Simulation summary

tetragonal ZnGa2GeN4 [#121] | r2SCAN | effective hole mass parallel to the ab plane 1.0 m_e | hole effective mass along [001] 0.85 m_e
KCrHfS4 [Pm] | r2SCAN | effective hole mass parallel to a 0.39 m_e | hole effective mass along the b axis 1.1 m_e
rhombohedral YCrO3 (yttrium orthochromite) [#167] | r²SCAN+U | effective hole mass parallel to the ab plane 3.6 m_e | hole effective mass along [001] 3.5 m_e
tetragonal ordered Mg0.25Hg0.75Te [#121] | r²SCAN+rVV10 | effective hole mass parallel to the ab plane 0.58 m_e | hole effective mass along [001] 0.58 m_e
RaCdOTe [P63mc] | r²SCAN+rVV10 | effective hole mass parallel to the ab plane 0.61 m_e | hole effective mass along [001] 3.2 m_e
monoclinic C7H12N4O3S [#4] | r²SCAN+rVV10 | hole effective mass along the b axis 6.9 m_e | effective hole mass along a direction 3° from the a axis 8.7 m_e | hole effective mass at 3 degrees from the direction perpendicular to the ab plane 25 m_e
triclinic TlPTeO5 [#2] | r2SCAN | hole effective mass at 21° from the c axis 1.9 m_e | effective hole mass along a direction 26° from the a axis 3.9 m_e | hole effective mass mh* at 18° from the b* axis 8.1 m_e
monoclinic BaMnSe2 [#14] | r²SCAN+rVV10 | hole effective mass along the b axis 5.4 m_e | hole effective mass along [001] 6.7 m_e | hole effective mass perpendicular to the bc plane 46 m_e
triclinic WP4O13 [#2] | r²SCAN+rVV10 | hole mass mh at 15 degrees from [10−1] 7.7 m_e | effective hole mass along a direction 31° from the a axis 10 m_e | mh* (18° from b) 28 m_e
monoclinic C10H16Cl4Se [#15] | r²SCAN+rVV10 | hole effective mass along [001] 1.7 m_e | hole effective mass along the b axis 2.3 m_e | hole effective mass perpendicular to the bc plane 19 m_e
monoclinic Li3Zn(CO3)(PO4) [#4] | r2SCAN | hole effective mass along the b axis 0.87 m_e | effective hole mass along a direction 2° from the a axis 6.6 m_e | hole effective mass at 2 degrees from the direction perpendicular to the ab plane 12 m_e
monoclinic Zn(NO3)2·2H2O [#14] | r²SCAN+rVV10 | hole effective mass at 4° from the c axis 2.0 m_e | hole effective mass along the b axis 5.3 m_e | mh* (4° from a*) 5.5 m_e
Tl2Nb6VCl18 [R-3] | r²SCAN+U | effective hole mass parallel to the ab plane 1.4 m_e | hole effective mass along [001] 0.82 m_e
orthorhombic MnCrSb2O8 [#65] | r²SCAN+U | hole effective mass along the b axis 1.6 m_e | hole effective mass along [001] 4.0 m_e | effective hole mass parallel to a 28 m_e
Y7CoI12 [R-3] | r²SCAN+rVV10 | effective hole mass parallel to the ab plane 3.1 m_e | hole effective mass along [001] 2.7 m_e
tetragonal K2CuMnBr6 [#87] | r²SCAN+U+rVV10 | effective hole mass parallel to the ab plane 1.9 m_e | hole effective mass along [001] 0.34 m_e
orthorhombic BaYZn3CoO7 [#36] | r²SCAN+U | effective hole mass parallel to a 1.0 m_e | hole effective mass along [001] 14 m_e | hole effective mass along the b axis 27 m_e
RbTlAg2Cl6 [R3] | r²SCAN+rVV10 | effective hole mass parallel to the ab plane 2.5 m_e | hole effective mass along [001] 1.5 m_e
rhombohedral Mn3PtO8 [#166] | r²SCAN+U+rVV10 | effective hole mass parallel to the ab plane 2.4 m_e | hole effective mass along [001] 2.8 m_e
CuAlTe2 [I-42d] | r²SCAN+rVV10 | effective hole mass parallel to the ab plane 0.58 m_e | hole effective mass along [001] 0.53 m_e
monoclinic AlMoO3 [#11] | r²SCAN+U | hole effective mass along the b axis 2.1 m_e | effective hole mass parallel to a 6.1 m_e
monoclinic C6H8KNO4 [#15] | r²SCAN+rVV10 | hole effective mass at 10° from the c axis 29 m_e | hole effective mass along the b axis 45 m_e
monoclinic K3SbCl7 [#8] | r²SCAN+rVV10 | hole effective mass along the b axis 15 m_e | effective hole mass along a direction 2° from the a axis 20 m_e | hole effective mass at 2 degrees from the direction perpendicular to the ab plane 47 m_e
monoclinic Na2AgPtO4 [#10] | r2SCAN | effective hole mass mh parallel to [101] 1.1 m_e | hole effective mass along the b axis 1.2 m_e | hole mass mh at 6 degrees from [10−1] 38 m_e
Pm3AuO6 [P-1] | r2SCAN | hole effective mass at 12 degrees from the direction perpendicular to the ab plane 1.4 m_e | mh* (11° from b) 1.8 m_e | effective hole mass along a direction 6° from the a axis 4.7 m_e
triclinic K4HfS4 [#2] | r²SCAN+rVV10 | hole mass mh at 24 degrees from [10−1] 5.6 m_e | hole mass mh at 10 degrees from [111] 9.6 m_e | hole mass mh at 23 degrees from [1−11] 23 m_e
orthorhombic TlCu2NbS4 [#40] | r2SCAN | effective hole mass parallel to a 0.68 m_e | hole effective mass along the b axis 6.0 m_e | hole effective mass along [001] 6.2 m_e
hexagonal CsZnF3 (cesium trifluorozincate) [#194] | r2SCAN | effective hole mass parallel to the ab plane 14 m_e | hole effective mass along [001] 4.6 m_e
tetragonal CuFeCrO4 [#91] | r²SCAN+U | effective hole mass parallel to the ab plane 9.7 m_e | hole effective mass along [001] 7.2 m_e
trigonal KMnNpO6 [#149] | r2SCAN | effective hole mass parallel to the ab plane 5.1 m_e
monoclinic NH4C2HO4 [#14] | r²SCAN+rVV10 | hole mass mh at 23 degrees from [101] 1.2 m_e | hole effective mass along the b axis 5.2 m_e | hole mass mh at 4 degrees from [10−1] 33 m_e
tetragonal NH4(HF)4F [#88] | r²SCAN+rVV10 | effective hole mass parallel to the ab plane 29 m_e